DFT results

the aqueous equilibrium [WO3(C6H4O2)(H2O)]²⁻ + C6H6O2 ⇌ [WO2(C6H4O2)2]²⁻ + 2 H2O, ligand, in any protonation state: catecholate; ωB97M-V/SMD//B3LYP-D4 with no outer waters (remark: not checked against measurements, and ωB97M-V/SMD's mean absolute error on binding constants is 9.3 log units); log Keq at 25 °C 7.8; standard Gibbs free energy of reaction at 25 °C -44.3 kJ/mol